PBE run on ordered Sn0.5Ge0.5 (#186) (remark: doubtful) finished: DOS near E_F (about ±0.2 eV) = 0.035 states/eV per atom
optB88-vdW run on NiCo2B (#62) finished: net magnetization = 0.58 μ_B/atom
LDA run on Fe3Ni3Si2 (#47), (100)-plane biaxial strain: +1% finished: DOS near E_F (about ±0.2 eV) = 0.730 states/eV per atom, spin polarization P close to the Fermi level = -55.50 %, highest spin magnetic moment among all atomic sites = 2.086 μB
PBEsol run on SrHfMn2Ga10 (Pmmm), -1.2% biaxial strain in the (001) plane finished: DOS near E_F (about ±0.4 eV) = 0.594 states/eV per atom
PBEsol run on HInO2 (#31), ε_[001] = +1.5%, uniaxial finished: maximum first-shell bond length around oxygen = 1.414 Å, average lateral strain = -0.445 %
AM05 run on SrGeN2 (#129) finished: formation energy from the elements = -0.58 eV atom⁻¹
MACE-MPA-0 (machine-learned potential) run on LiAg2Al (#123), (001)-plane biaxial strain: +1% finished: softest optical mode frequency at q = 0 (negative if unstable) = 77.85 cm-1
PBE run on Al3AsSb2 (#156), (10-10)-plane biaxial strain: -1% finished: m_e* = 0.11 m_0
rSCAN run on ordered Ta0.5Nb0.5N (#156), ε_[11-20] = +2%, uniaxial finished: mean atomic volume = 10.7 Å³/atom
PBEsol run on ZnZrH6 (#166) finished: ρ_calc = 5.100 g/cm³, avg. NN distance r_NN = 1.873 Å, unit cell dimension a = 3.337 Å, unit-cell parameter c = 16.48 Å, average distance from the Zn site to its 8 nearest neighbors = 1.955 Å
SevenNet-0 (machine-learned potential) run on Zr6PtGa2 (#189) finished: bulk modulus = 101 GPa
PBE run on PtPd3CuAl3 (#99) finished: mean atomic volume = 14.3 Å³/atom
GW (G0W0 from LDA) run on SnPtS4 (P3m1) finished: computed min. direct gap = 2.089 eV
r2SCAN run on hexagonal tungsten silicide, (11-20)-plane biaxial strain: +2% finished: E_strain = 17.07 meV per atom, mean in-plane stress (negative in compression) = 9.882 GPa
r2SCAN run on AgCuAl2 (#25), ε_[001] = +1.5%, uniaxial finished: computed bandgap = 0.00 eV
revPBE run on ordered Ga0.5Al0.5P (#156), ε_[0001] = +1.6%, uniaxial (remark: doubtful) finished: m_e* = 0.30 m_0